Na2MgSnS4 in P2/m, No. 10 / r2SCAN+rVV10 / volume per atom: 20.0 Å3/atom
Na2NiSnO4 in P2/m / r²SCAN / crystallographic density D_x: 5.33 g/cm³ / energy relative to the most stable decomposition products: 12 meV/atom / cohesion energy: 4.40 eV per atom
BaCuF4 in Cmc21, No. 36 / r2SCAN+rVV10 / enthalpy of formation: -3.08 eV per atom
ReO3Br in Cm, No. 8, compare: mixture / GGA-PBEsol / volume calculated with the PBEsol functional: 22.37 Å3/atom / energy of formation ΔE_f (GGA-PBEsol): -1.223 eV per atom
CuSbS2 in Pnma, No. 62 / HSEsol / computed E_g (direct): 1.71 eV / computed SOC-corrected band gap: 1.61 eV / crystallographic density D_x: 5.14 g/cm³ / energy relative to the most stable decomposition products: -34 meV/atom [experiment: smallest direct gap 1.6 eV (300 K, optical absorption), optical gap 1.5 eV (surface oxidised to antimony oxide, optical measurements), density 4.959 g/cm³ (chalcostibite, natural mineral, specific gravity)]
Li2Pd2Sn in R3m, No. 160, compare: mixture / GGA-PBE / PBE band gap: 0.00 eV
LuCo3B2 in P6/mmm / r²SCAN / crystallographic density D_x: 9.90 g/cm³ / energy relative to the most stable decomposition products: 7 meV/atom / cohesion energy: 5.59 eV per atom / DOS at the Fermi level: 0.35 per eV per atom
CuHgSeCl in Pbam, No. 55 / GGA-PBE / computed E_g (direct): 0.64 eV